DFT results

HSE06+D3(BJ) run on PtSe6V2 in C2/m, FM finished: net spin moment = 0.27 μB per atom
HSE06 run on CaFeO2 in P4/mmm finished: net spin moment = 0.99 μB per atom